Computed values

a mean-field microkinetic model on RPBE//rev-vdW-DF2 (worse than guessing on published processes) predicts that MoI4/SiH4 thermal ALD of MoSi2 (MoI4 dosed first) on Si-terminated t-MoSi2(112) (t = tetragonal) (doses: 10 Pa for 2 s then 100 Pa for 10 s, with 5 s purges) (remark: this model missed its lab check; growth from the precursor alone may be false; saturation is unsure, as dense layers rebuild the surface; unlimited, CVD-like growth from an endless supply of gas, off the film's composition; not yet steady) has a net per-cycle Mo growth at 300 °C of 0.33 atoms/nm² and a net per-cycle Si growth at 300 °C of 0.031 atoms/nm². PBEsol predicts that Ca/Si co-doped zinc-blende Al0.67Sc0.33N (4.17% Ca and 4.17% Si, as fractions of cation sites) (fully relaxed Al28Sc16Si2Ca2N48 supercell, one special quasi-random structure) (remark: the same calculation in HSE06 missed its lab check) has a computed energy band gap (counting any defect levels) of 2.31 eV. rev-vdW-DF2//r²SCAN+rVV10 gives BuNH2 adsorbed on Si(100)-(2×1), with one Cl on each dimer atom (molecularly adsorbed at 0.85 per nm²) (remark: not checked against measurements) an adsorption energy E_ads (negative = exothermic) of -0.53 eV. RPBE + Boltzmann transport with electron-phonon scattering predicts that NiAs-type lanthanum monoiodide (remark: the same calculation in r2SCAN missed its lab check on Hall coefficients for a constant mean free path; the structure isn't fully relaxed; without dispersion, so weakly bound layers or chains may lie too far apart; so anisotropic that a polycrystal's value can lie far from the mean) has a low-field ordinary Hall constant at 295 K for a field applied along the a direction (positive if hole-like) of -13.1 ×10⁻¹⁰ m³/C, an ordinary weak-field Hall coefficient at 295 K with the field along the c axis (negative for electron-like carriers) of -15.4 ×10⁻¹⁰ m³/C, an ordinary RH at 295 K (low-field limit, directional average, negative if electron-like) of -13.8 ×10⁻¹⁰ m³/C and a μ_Hall (295 K, e-ph scattering only, from direction-averaged quantities) of 35 cm² V⁻¹ s⁻¹. rev-vdW-DF2//r²SCAN+rVV10 predicts that SiH2Cl2 adsorbed on the clean m-ZrO2(-111) surface (molecularly adsorbed at 0.75 per nm²) (remark: not checked against measurements; at best metastable, as a reacted form is lower in r2SCAN+rVV10) has an adsorption energy E_ads (negative = exothermic) of -1.21 eV. PBEsol ΔSCF on HSE06 geometries predicts that a Si atom (bonded to 1 H at 1.49 Å and 3 Si at 2.31 to 2.35 Å; 0.9 Å into the Si from the interface) in a stack of SiO2 on Si(001) under 1.5% biaxial compression (remark: atoms' shifts narrowly missed their lab check; one small model of the interface; the frozen core made Si's shifts 12% too large in test molecules) has a Si 2p core-electron binding energy shift (ΔCEBE), with the average inside the silicon set to zero of 0.00 eV, an initial-state Si 2p core-level shift with respect to the average line position in the Si interior of -0.30 eV and a screening contribution to the Si 2p binding energy shift relative to the average in the interior of the Si layer of 0.30 eV. PBEsol predicts that Y-doped wurtzite AlN with Y on 50% of cation sites (fully relaxed Al24Y24N48 supercell, one special quasi-random structure) (remark: the same calculation in r2SCAN+rVV10 missed its lab check) has an electromechanical coupling factor kt² of 23.8 %. LAK on r²SCAN geometries gives a Zn atom (neighbours O at 1.95, 1.97 and 2.06 Å; nearest metal Zn at 2.70 Å; 1.8 Å from the defect) at an O vacancy (charge +1; the missing O was bonded to 1 Ga and 2 Zn; nearest metals Zn at 1.5 Å, Zn at 1.8 Å, Ga at 2.9 Å, Zn at 3.0 Å and Zn at 3.5 Å) in amorphous Ga-Zn oxide (Ga:Zn = 1:5) (remark: not checked against measurements; a learned potential made the glass; it may ionize in a larger cell; the isotropic part lacks core polarization; this form is never the stable one in HSE06) an isotropic ⁶⁷Zn hyperfine coupling constant of 146 MHz, a ⁶⁷Zn hyperfine coupling Axx (smallest-magnitude principal value) of 137 MHz, an intermediate-magnitude principal value of the ⁶⁷Zn hyperfine tensor of 147 MHz and a ⁶⁷Zn hyperfine coupling Azz (largest-magnitude principal value) of 155 MHz. transition-state theory on optB88-vdW//r²SCAN+rVV10 gives the reaction Ru(tmm)(CO)3 → RuC7H6O3(CH3)* (in which the surface's Si-C bond parts, with what it took from the surface in brackets; Ru(tmm)(CO)3 = tricarbonyl(trimethylenemethane)ruthenium) on amorphous SiO2 with 4.1 Si-CH3 groups/nm² (1.45 nm² surface unit cell, gas-phase pressure of 10 Pa) (remark: r2SCAN+rVV10 missed its lab check on sticking probabilities; may include the release of crowding strain; one patch of a glass that a learned potential made; the saddle may be that of another motion; the slab may have a lower form; with estimated vibrations) a log10 of the first-order rate constant for reaction of the adsorbed species, in s⁻¹, at 250 °C of -18.5. harmonic transition-state theory on optB88-vdW//rev-vdW-DF2 gives the reaction C2H5* + O* → CH3CH* + OH* on Ni(111) (remark: the same calculation in rev-vdW-DF2 missed its lab check on barriers) a log10(kf/s⁻¹) at 200 °C, per site at unit coverages of 1.2, a log10(kf/s⁻¹) at 300 °C, per site at unit coverages of 3.3, a log10(kf/s⁻¹) at 400 °C, per site at unit coverages of 4.8 and a base-10 logarithm of the per-site reverse rate constant in s⁻¹ at 300 °C and unit coverages of 2.7. PBE0-D3(BJ)/SMD//B3LYP-D4 predicts that the aqueous cleavage of the Si-O bond of Si(OH)2F-OSiH3 (a cluster model of SiO2) by HF (no further explicit waters, etchant at 1 mol/L, associative path) (remark: this method missed its lab check; in ωB97M-V/SMD it lies below a neighboring minimum, so is no barrier from that side; the vibrations don't confirm a saddle) has a ΔG(TS3, Si–O cleavage) vs. separated reactants at 25 °C of 27.0 kJ/mol. optB88-vdW//r²SCAN+rVV10 predicts that an inhibitor layer of acetic acid (bound by AcOH → C2H3O2* + ½ H2) on clean Ru(0001) surface (lateral cell area: 1.57 nm²) (remark: r2SCAN+rVV10 missed its lab check on layers' densities and losses) has a reaction energy per added molecule from 0 to 0.6 per nm² of -1.44 eV, a reaction energy per added molecule from 0.6 to 1.3 per nm² of -1.51 eV, a reaction energy per added molecule from 1.3 to 2.5 per nm² of -1.59 eV, a reaction energy per added molecule from 2.5 to 3.2 per nm² of -1.54 eV, a reaction energy per added molecule from 3.2 to 4.4 per nm² of -1.63 eV and a reaction energy per added molecule from 4.4 to 5.1 per nm² of -1.63 eV. binary-encounter-Bethe (BEB) theory on Hartree-Fock orbitals with an ωB97M-V threshold gives gaseous Mo(O2CH) (name: (formato)molybdenum) (remark: not checked against measurements; Hartree-Fock's electronic state may differ from DFT's) a Maxwellian-averaged ionization rate coefficient at an electron temperature of 2 eV of 5.1e-16 m³/s, a Maxwellian-averaged ionization rate coefficient at an electron temperature of 3 eV of 3e-15 m³/s, a Maxwellian-averaged ionization rate coefficient at an electron temperature of 5 eV of 1.6e-14 m³/s and a Maxwellian-averaged ionization rate coefficient at an electron temperature of 10 eV of 7.1e-14 m³/s. rev-vdW-DF2 gives an adatom of Mo on free-standing monolayer MoS2 (2H) under 2% biaxial compression a favored charge state with the Fermi energy at the gap centre of 1 e. CCSD(T)//ωB97X-D3(BJ) predicts that cleavage of the H2S–O bond in gas-phase S(O)H2 (remark: not checked against measurements) has a BDE at 0 K of 2.67 eV. DD-r²SCAN gives a vacancy in diamond-cubic germanium (most stable configuration of each charge state) (remark: the spin is unsure) a relaxation volume of the defect with charge 0 of -19.6 Å^3, a minimum dE_f/dε over defect orientations for biaxial tensile strain in the (001) plane, charge state 0 of 38 meV/%, a largest (most positive or least negative) strain derivative of the formation energy among defect orientations, (001) biaxial tension, q = 0 of 277 meV/%, a lowest slope of formation energy vs. tensile strain among defect orientations, uniaxial stress along [110], charge 0 of 19 meV/% and a strain sensitivity of the defect formation energy under [110] uniaxial tensile stress, signed maximum over orientations (q = 0) of 136 meV/%. r²SCAN gives diffusion of interstitial O in TaN (tantalum(III) nitride) [P-62m, hexagonal] (O kicks out N and occupies its site en route, highest-energy saddle for three-dimensional diffusion, (4 Ta + 2 N)-coordinated O, host N displaced off-site) a shortest oxygen-tantalum distance of 1.97 angstrom, a shortest oxygen-nitrogen distance of 2.26 angstrom, an off-center displacement of O from the vacancy at the nearest ideal N site of 1.17 angstrom and an O hop length of 2.30 angstrom. r²SCAN predicts that an In atom (bonded to 5 O; 3.76 Å from the defect) at an O vacancy holding two H (charge +2; as one H on metal and a hydroxyl; the missing O was bonded to 1 In and 2 Ga; nearest metals Ga at 1.8 Å, Ga at 1.9 Å, In at 2.4 Å, Ga at 3.4 Å and In at 3.8 Å) in In-Ga-O in the amorphous phase (In:Ga at. ratio 1:1) (remark: such values missed their lab check, which had only other elements; a learned potential made the glass) has a C_Q(¹¹⁵In) of -274 MHz and an electric field gradient asymmetry parameter of 0.85. PBE0-D3(BJ) gives gaseous NbCl4 a dipole moment of 0.00 D, a HOMO level of -6.36 eV, a computed energy difference between the LUMO and the HOMO of 2.58 eV, an E_ZPE of 13.0 kJ/mol, a S°_298 of 378 J/(mol K) and a calculated harmonic wavenumber of the strongest IR absorption band of 442 cm-1. r²SCAN on HSE06 geometries gives an O interstitial in β-gallium sesquioxide [C2/m, monoclinic] (charge +1, spin 1/2, about C1 symmetry, nucleus: Ga with 6 O at 1.90 to 2.03 Å, 2.0 Å from the atom with the most spin) (remark: the isotropic part lacks core polarization; in a test radical the isotropic part was over 25% off the all-electron value) an isotropic hf interaction constant a of ⁶⁹Ga of -22.8 MHz and an anisotropic part (A∥ − a_iso)/2 of the ⁶⁹Ga hyperfine interaction of 2.15 MHz. ωB97M-V//ωB97X-D3(BJ) gives the gas-phase dissociation Ru(O)H2⁻ → RuH2⁻ + O (remark: not checked against measurements) a fragmentation energy at 0 K of 5.53 eV. B2GP-PLYP-D3(BJ)//ωB97X-D3(BJ) predicts that the gas-phase dissociation Co(MeCp)(CO)2 → Co(MeCp)(CO) + CO (remark: not checked against measurements; the double hybrid and the other functionals disagree; spin-contaminated) has a BDE at 0 K of 2.70 eV. r²SCAN on r²SCAN+rVV10 geometries predicts that the reaction Al-O + H2O → Al-OH + H-O of one molecule with one Al-O bond in Al2O3 with an amorphous structure (one bond chosen as representative, 1.78 Å long, coordination 5 O at the attacked Al and 3 Al at the leaving O, angles to the bond at that O 129° and 136°) (remark: the same calculation in r2SCAN+rVV10 missed its lab check on reaction energies; a learned potential made the glass; other bonds change too; the search is unsure in glasses with a metal; the attacked bond doesn't fully break) has an energy change on reaction, starting from the free gas and the gas-free glass (negative when favoured) of 0.57 eV. scalar-relativistic PBE0 predicts that a single gas-phase pair of neutral Li and I atoms (state: lowest found, energy reference: free atoms) (remark: not checked against measurements) has an interaction energy at a separation of 1.4 Å of 7.582 eV, an interaction energy at a separation of 1.5 Å of 4.149 eV, an interaction energy at a separation of 1.6 Å of 1.627 eV, an interaction energy at a separation of 1.8 Å of -1.484 eV and an interaction energy at a separation of 2 Å of -2.975 eV.